formula, functional, remark, result
HfTe3 (001)/BiOCl (001) interface, r2SCAN+rVV10, this method failed a lab check: work of separation, separation work 0.302 J/m2
NaBr (100)/LiRhO2 (10-14) interface, r2SCAN+rVV10, -, separation work 0.560 J/m2; smallest cross-interface atomic separation 2.72 Å; dipole-induced potential shift at the interface -0.428 eV